{"formula": "HfTiNb2N4", "sg": "P2/m", "case": "+0.75% biaxial strain in the (001) plane", "xc": "r2SCAN", "DOS within ~0.2 eV of E_F [states/eV per atom]": 0.397, "strain-induced change in total energy [meV/atom]": 1.701, "mean biaxial stress (tension positive) [GPa]": 3.508}